Computed values

Crystal	System	Theory	Remark	Equilibrium charge state over the entire bandgap of amorphous Si3N4 [e]
an O vacancy near the interface of SiO2 on Si3N4 (model 2)	5.4 Å into the amorphous SiO2 from interface 1, at a site bonded to 2 Si	TASK	one site in one model; shallow levels aren't counted	0.00